At the rev-vdW-DF2 level, the CH3CH(CH3)O adsorbate on Ru(0001) shows a nearest surface Ru distance from adsorbate O of 2.15 Å, a r(C–C) within the adsorbate of 1.52 Å and a d_C–O of the adsorbed species of 1.47 Å.